First-principles data

When Al₅AgLa₂ [Cmcm] is calculated with DFT-r2SCAN, the L* is 82, the a* is 3, the yellowness (b*) is 0.00 and the colour coordinate C* (CIELAB) is 3.
When LaScNi2Si2 [P-3m1] is calculated with DFT-r2SCAN, the heat of formation is -0.84 eV/atom.
When CaCoCH [P4/nmm] is calculated with DFT-r2SCAN, the minimum Co–C interatomic distance is 1.94 Å and the minimum Ca–H interatomic distance is 2.19 Å.
When Cu₃Ca₄Ge [Pmm2] is calculated with DFT-r2SCAN, the width of the hyperbolic region is 0.00 eV and the ⟨ε_2^inter⟩ (800–2500 nm) is 27.
We ran DFT-r2SCAN on Au₂AgZr [Pmmn] and found that its V_zz(Zr) is 1.78 ×10²¹ V/m², its (V_xx − V_yy)/V_zz at the Zr site is 0.32, its magnitude of e²qQ/h at the Zr site is 7.58 MHz, its highest-frequency Zr NQR line is 2.23 MHz, its V_zz(Ag) is 2.50 ×10²¹ V/m² and its (V_xx − V_yy)/V_zz at the Ag site is 0.36.
When SrCuAu4Al2 [R-3m] is calculated with DFT-r2SCAN, the L* is 89, the a* is -4, the yellowness (b*) is 12 and the colour coordinate C* (CIELAB) is 13.
We ran DFT-r2SCAN on BaPdAu2In4 [R-3m] and found that its calculated band gap with SOC is 0.00 eV.
When AcCN₂F [Cmcm] is calculated with DFT-r2SCAN, the E(VB) − E(VB−1) is 0.38 eV.
When CuC₆O₄N₈H₄ [P1̄] is calculated with r2SCAN+rVV10 shifted to the HSE06 gap, the direct-transition absorption onset at α = 1 × 10⁴ cm⁻¹ is 4.01 eV, the calculated onset–gap separation (E_onset − E_gap) is 0.08 eV, the direct-transition absorption onset at α = 10 × 10⁴ cm⁻¹ is 4.70 eV, the coefficient of direct absorption for 589 nm light is 0.00 per μm and the η_max of an ideal 0.5 μm thick solar cell (direct transitions only) is 0.0 %.
We ran DFT-r2SCAN on La3Pd4Si4 [Immm] and found that its La 5d PDOS at E_F (states/eV/La atom) is 0.96, its La 4f PDOS at E_F (states/eV/La atom) is 0.091, its Pd 4d PDOS at E_F (states/eV/Pd atom) is 0.30 and its Si 3p PDOS at E_F (states/eV/Si atom) is 0.61.
We ran r2SCAN+rVV10 shifted to the HSE06 gap on Ge(IO3)4 [P-1] and found that its n (λ = 589 nm, E at 31° to a) is 2.02, its refractive index n for 589 nm light polarised at 37° to the c axis is 2.17 and its n(589 nm) at 17° from the b axis is 2.22.
We ran r2SCAN+rVV10 shifted to the HSE06 gap on C₁₆H₁₂ClNO₂S [Cc] and found that its refractive index along the b axis at 589 nm is 1.94, its n_a(589 nm) is 2.12 and its RI at 589 nm (along c) is 2.51.